compound, space group, system, theory, remark, result, measured
rhombohedral potassium niobium oxide, No. 160, +0.75% uniaxial strain along [1-100], GGA-PBEsol, "doubtful: the cells may differ in a second way, such as a distortion that only some of them made, so their differences needn't come from the stated change", static dielectric constant ε_0 45.4, "unstrained KNbO3 (Amm2): static permittivity = 700 (293 K, approximate value)"
cubic LiPbSb, No. 216, -, HSE, -, lowest optical-branch frequency at the BZ center (negative for an imaginary mode) 102.8 cm^-1, -
triclinic YPSe4, No. 2, -, HSE06+D3, -, theoretical band gap E_g 2.19 eV, -
L12 AuPd3, -, -, r²SCAN, -, density 13.79 g/cm3; average nearest-neighbour interatomic distance 2.801 Å; a-axis length 3.961 Å; avg. NN distance at the Pd site (12 neighbors) 2.801 Å, -
W2Si, I4/mcm, -, optB86b-vdW, doubtful: it includes the strain energy of another functional's geometry, formation enthalpy -0.11 eV/atom, -
Ga8P7As, F-43m, -, r²SCAN, -, a-axis length 10.96 Å; density 4.291 g/cm3; average nearest-neighbour interatomic distance 2.365 Å, -
orthorhombic WVSiGe, No. 25, -, PET-OMAD-S (machine-learned potential), -, Hill-averaged shear modulus G_H 75.13 GPa; E_Hill 199.2 GPa; Hill-averaged Poisson ratio 0.326; longitudinal sound velocity v_l (polycrystalline) 5.471 km s⁻¹; polycrystalline transverse sound velocity 2.780 km s⁻¹; Debye temperature derived from elastic moduli 381.9 K, -
tetragonal KBiHf2O6, No. 99, -, HSE, -, volume 14.3 A^3/atom, -
orthorhombic YSc2GaN4, No. 47, -, GGA-PBEsol, -, polycrystalline transverse sound velocity 4.610 km s⁻¹; Debye temperature derived from elastic moduli 673.9 K, -
tetragonal LiAgSc2S4, No. 82, -, r²SCAN, -, lowest optical-branch frequency at the BZ center (negative for an imaginary mode) 53.36 cm^-1; average ε_∞ 5.133; long-wavelength index of refraction (isotropic average) 2.266; optical birefringence (extraordinary minus ordinary) 0.006, -
trigonal PdAgCu, No. 156, -, r²SCAN, -, average DOS within approximately ±0.2 eV of the Fermi level 0.374 states/eV per atom; average band velocity magnitude at E_F 7.869 10⁵ m/s; ħω_p (directional average) 6.714 eV; intraband plasma energy for polarisation parallel to the basal plane 6.898 eV; unscreened plasma frequency along c 6.330 eV; direction-averaged resistivity scaling figure of merit (ρ_0λ) 9.562 10⁻¹⁶ Ω m², -
tetragonal PdNiCuIn, No. 119, -, MACE-MPA-0 (machine-learned potential), -, Hill-averaged shear modulus G_H 41.74 GPa; E_Hill 113.4 GPa; second-order elastic constant C11 168.6 GPa; second-order elastic constant C12 101.6 GPa; second-order elastic constant C13 126.2 GPa; second-order elastic constant C33 158.0 GPa, -